First-principles data

According to ωB97M-V//ωB97X-D3(BJ), gaseous Pd(OAc)2 (name: bis(acetato)palladium) has a Pd 4d AO contribution to the excess-electron MO (optimized anion) of 65 %, an O 2p AO contribution to the excess-electron MO (optimized anion) of 30 % and an RMS orbital radius of the additional electron in the relaxed negative ion of 1.6 Å.